Calculated properties

Within HSE06, HfAuGa in F4̄3m is found to have a computed direct band gap of 1.307 eV.